Compound, Symmetry, experimental value, Method, Result
La2ON, R-3m, -, r²SCAN, density 7.19 g/cm³; energy above competing phases -12 meV/atom; cohesive energy 6.25 eV/atom; states at Fermi level 0.30 per eV per atom
Sr3Ni2O5, Immm, -, r2SCAN+U, density 5.64 g/cm³; energy above competing phases 96 meV/atom
In2Ge2O7, Fd-3m, -, r²SCAN, density 7.00 g/cm³; energy above competing phases -8 meV/atom; cohesive energy 4.79 eV/atom
HgSO4, Pmn21, density = 6.47 g/cm³, r2SCAN+D4, density 6.48 g/cm³; energy above competing phases -74 meV/atom
Sr2ZnGe2O7, P-421m, -, r2SCAN+rVV10, density 4.71 g/cm³; energy above competing phases -16 meV/atom; cohesive energy 5.21 eV/atom
SiTe, Cmc21, -, rev-vdW-DF2, density 4.58 g/cm³; energy above competing phases 42 meV/atom
YAg2In, Fm-3m, -, r²SCAN, density 8.30 g/cm³; energy above competing phases -24 meV/atom; states at Fermi level 0.33 per eV per atom
LiTiGa6, P4/mmm, -, r²SCAN, density 6.18 g/cm³; energy above competing phases 94 meV/atom; cohesive energy 3.14 eV/atom; states at Fermi level 0.42 per eV per atom